SnBr2 [Pnma], -3% uniaxial strain along [001] by r²SCAN+rVV10 => E_strained − E_unstrained 1.216 meV/atom, σ (uniaxial, tension positive) -0.426 GPa
IrTa [Pnma, No. 62], using the TaCo cell parameters by r²SCAN+rVV10 => density of states N(E) averaged over approximately EF ± 0.2 eV 0.426 states/eV per atom
AgNaO4PTl [I-4, No. 82], using the KNaTlPO4 cell parameters by DSH => theoretical min. direct gap 5.418 eV
silver(I) dicyanamide [Pnma, No. 62], under biaxial strain of -2.4% in the (100) plane by r²SCAN (remark: doubtful) => effective mass of electrons 0.68 m_e
CoFe2Ni [I4/mmm, No. 139] by WC => orbital moment m_orb of the most strongly magnetic element 0.062 μB
As2Sc3Se [C2/c, No. 15] by r²SCAN => density of states N(E) averaged over approximately EF ± 0.4 eV 0.336 states/eV per atom, relative energy E_rel (reference: Immm ordering) -0.268 meV/atom
cubic magnesium dioxide by TM => atomic volume 9.4 Å^3/atom
CrTiNbN3 [P3m1], +2.25% biaxial strain in the (10-10) plane by PBEsol => density of states N(E) averaged over approximately EF ± 0.2 eV 0.414 states/eV per atom, electron spin polarization in an energy window around EF -5.54 %, largest on-site spin moment 2.035 μB, E_strained − E_unstrained 14.93 meV/atom, average in-plane stress (tensile positive) 11.21 GPa
Ta5Mo [Cmmm], at 4 GPa by r²SCAN => a 4.617 Å, lattice constant b 13.89 Å, lattice constant c 3.244 Å, density 15.98 g/cm³, average nearest-neighbor distance ⟨dNN⟩ 2.787 Å, shortest Mo–neighbor distance in the first coordination shell 2.751 Å
Al4As3Sb [R3m], -2% uniaxial strain along [0001] by r²SCAN => atomic volume 24.2 Å^3/atom
CCl6Sr6Te [P4/mmm, No. 123], using the Ca6CTeCl6 cell parameters by HSE06 => theoretical Eg 0.00 eV
Cr3C2 [P4/mbm], +1% biaxial strain in the (110) plane by r²SCAN => density of states N(E) averaged over approximately EF ± 0.2 eV 0.887 states/eV per atom, E_strained − E_unstrained 2.866 meV/atom, average in-plane stress (tensile positive) 5.495 GPa
LiNi2 [Fd-3m, No. 227] by OFR2 => atomic volume 11.8 Å^3/atom
B-type yttrium(III) oxide, at a pressure of 10 GPa by r²SCAN => distance from O to its farthest first-shell neighbor 2.622 Å, volume change -5.764 %
BiCuPRb5 [R3m, No. 160] by SevenNet-l3i5 (machine-learned potential) => elastic stiffness constant C44 2.25 GPa, Poisson's ratio from the Hill-averaged bulk and shear moduli 0.360, longitudinal sound velocity vl (polycrystalline) 2.274 km/s, speed of sound (shear waves, polycrystal) 1.065 km/s, θD from elastic constants 104.6 K
Pd3Si5Ta [Imm2, No. 44] by r²SCAN => a 4.074 Å, lattice constant b 13.07 Å, lattice constant c 5.607 Å, density 7.123 g/cm³, average nearest-neighbor distance ⟨dNN⟩ 2.489 Å